Computed values

Calculations on LaNiBi (#216) with PBEsol+DMFT yield a largest persistent d-electron local moment in the paramagnet of 0.016 Bohr magnetons and a largest instantaneous d-shell magnetic moment of 0.956 Bohr magnetons. Calculations on a neutral Pd antisite on the Fe site (Pd_Fe) in TiFePd4 (#65) (36-atom cell) with PBEsol+DMFT yield a largest persistent d-electron local moment in the paramagnet of 2.523 Bohr magnetons and a largest instantaneous d-shell magnetic moment of 2.724 Bohr magnetons. With PBEsol+DMFT, we obtain for substitutional Ge on the Si site (Ge_Si) in CaFe2Si2 (#139) (1 in 10) a largest persistent d-electron local moment in the paramagnet of 1.211 Bohr magnetons and a largest instantaneous d-shell magnetic moment of 2.043 Bohr magnetons. With PBEsol+DMFT, we obtain for a NiTeO4(1 1 0) slab (#74) (4.3 Å film) (remark: not the ground state) a largest persistent d-electron local moment in the paramagnet of 1.886 Bohr magnetons and a largest instantaneous d-shell magnetic moment of 1.921 Bohr magnetons. Calculations on substitutional Bi on the Te site (Bi_Te) (site 2 of 4) in Mo3VTe8 (#25) (1 in 16) with PBEsol+DMFT yield a largest persistent d-electron local moment in the paramagnet of 0.564 Bohr magnetons and a largest instantaneous d-shell magnetic moment of 1.995 Bohr magnetons. With PBEsol+DMFT, we obtain for ZrFe4Au (F-43m) a largest persistent d-electron local moment in the paramagnet of 1.608 Bohr magnetons and a largest instantaneous d-shell magnetic moment of 2.283 Bohr magnetons. Calculations on substitutional Pt on the Cu site (Pt_Cu) in orthorhombic copper germanate (1 in 6) with PBEsol+DMFT (remark: not the ground state) yield a largest persistent d-electron local moment in the paramagnet of 0.928 Bohr magnetons and a largest instantaneous d-shell magnetic moment of 0.972 Bohr magnetons. Calculations on a Fe2CoAl(1 1 0) slab (#216) (4.0 Å film) with PBEsol+DMFT yield a largest persistent d-electron local moment in the paramagnet of 2.186 Bohr magnetons and a largest instantaneous d-shell magnetic moment of 2.548 Bohr magnetons. With PBEsol+DMFT, we obtain for a neutral native Cu interstitial (Cu_i) in CuGaCr4S8 (#216) (28-atom cell) (remark: not the ground state) a largest persistent d-electron local moment in the paramagnet of 3.320 Bohr magnetons and a largest instantaneous d-shell magnetic moment of 3.520 Bohr magnetons. Calculations on substitutional Mo on the Zr site (Mo_Zr) (next to 3 C and 3 N) in Zr2TiCN2 (#156) (25% Mo) with PBEsol+DMFT yield a largest persistent d-electron local moment in the paramagnet of 0.196 Bohr magnetons and a largest instantaneous d-shell magnetic moment of 1.755 Bohr magnetons. With PBEsol+DMFT, we obtain for the (0 0 1) surface plane of niobium dioxide (NbO2) (#14) (7.6 Å film) a largest persistent d-electron local moment in the paramagnet of 0.287 Bohr magnetons, a largest instantaneous d-shell magnetic moment of 1.464 Bohr magnetons and an effective mass enhancement of 1.332. Calculations on Ni5Cu4 (#139) with PBEsol+DMFT yield a largest persistent d-electron local moment in the paramagnet of 0.279 Bohr magnetons, a largest instantaneous d-shell magnetic moment of 1.011 Bohr magnetons and an effective mass enhancement of 2.053.